At the PBE+D3(BJ) level, TaS2 (R-3m) shows a lattice constant a of 3.329 Å, a lattice constant c of 17.83 Å, a density of 7.133 g/cm³, a mean distance to the nearest neighbour of 2.467 Å and a mean spacing of the layers of 5.943 Å. In experiments on TaS2 (hexagonal), the density is 6.86 g/cm³ (298 K).
At the MACE-MPA-0 (machine-learned potential) level, Sn3Ge4SiC2 (Cm) shows a formation energy of 0.43 eV/atom.
At the HSE06 level, a freestanding sheet of HfPt3Se4Te4 (P3m1) (2-layer) shows a calculated band gap of 0.43 eV.
At the PET-OMAD-S (machine-learned potential) level, the ordered Rb3P0.5As0.5 (11-20) surface (P-6m2) (6.1 Å thick) (remark: doubtful: the cells may differ in a second way, such as a distortion that only some of them made, so their differences needn't come from the stated change) shows a surface energy of 0.11 J/m2.
According to PBE, GaAl2 (C2/m) has a density of states within about 0.2 eV of the Fermi level of 0.396 states/eV per atom.
According to rev-vdW-DF2, GeSb2Se4 (R3m) has a calculated smallest direct gap of 0.319 eV.
According to PBE+D3(BJ), a freestanding sheet of V2TaAsS6 (Cm) (2-layer) (remark: doubtful) has a work function of 3.62 eV.
According to PET-OMat-S (machine-learned potential), ZnSiN2 (P3m1) has a volume of 10.8 Å³/atom.
According to r2SCAN+D3(BJ), a sheet of MoSeS (C2/m) (1 layer) has a formation energy of -0.82 eV/atom.
According to PBEsol, FePtPdNi (Pmmm) has a lattice constant a of 3.620 Å, a lattice constant b of 3.787 Å and a lattice constant c of 3.807 Å.
At the PBE+D3(BJ) level, a neutral W vacancy (site 3 of 3) in W3MoSe8 (Pmm2) (24-atom cell) shows a mean outward shift of the defect site's first shell of neighbours of -0.068 Å and a largest shift of a host atom of 0.083 Å.
At the SevenNet-0 (machine-learned potential) level, MgZn2Cd3O6 (Cm) shows a volume of 14.5 Å³/atom.
At the revTPSS level, vacancy-ordered double perovskite Cs2SnI6 shows a formation energy of -1.09 eV/atom.
According to PBEsol, the (10-10) surface of Ti2NbAl3 (P-3m1) (15.6 Å film) has a surface energy of 2.08 J/m2.
At the WC level, Mg3SSe2 (P-3m1) shows a calculated widest gap near the Fermi level of 1.903 eV and a calculated gap between filled and empty levels of 1.903 eV.
At the r2SCAN level, a (100)-oriented film of AlCu (approximately 9 Å thick, with Pt on the outermost Al sites) shows a calculated band gap of 0.00 eV.